First-principles data

1. TiSiC2 (space group P3m1): PBEsol conduction-band effective mass 0.67 m₀
2. GeSi2O6 (space group C222), -1% biaxial strain in the (100) plane: LDA conduction-band effective mass 0.70 m₀
3. V2O5 (space group Pmmn), +1% uniaxial strain along [100]: LDA conduction-band effective mass 2.02 m₀
4. Cs3KAg2As2 (space group Pm): RPBE conduction-band effective mass 0.32 m₀
5. KVH3 (space group Pm-3m): LDA (VWN) conduction-band effective mass 0.99 m₀
6. Ba2SrTi3O9 (space group Cmmm): r²SCAN conduction-band effective mass 0.63 m₀
7. HfTiO₄ (space group P2₁, No. 4), -1% [100] uniaxial strain: PBE (remark: doubtful) conduction-band effective mass 2.10 m₀
8. PbO (space group Cmc2₁, No. 36), fixed SnO cell: LDA conduction-band effective mass 0.26 m₀
9. AlB4N5 (space group R3m), +2% biaxial strain in the (10-10) plane, other dimensions held: PBE (remark: doubtful) conduction-band effective mass 0.53 m₀
10. H3AlO3 (space group P212121), +2% biaxial strain in the (001) plane: PBE conduction-band effective mass 0.41 m₀
11. B₂NP (space group Cmm2, No. 35): r²SCAN conduction-band effective mass 0.42 m₀
12. Hf3N2O3 (space group Cmcm), -2.25% uniaxial strain along [100]: vdW-DF-cx conduction-band effective mass 0.85 m₀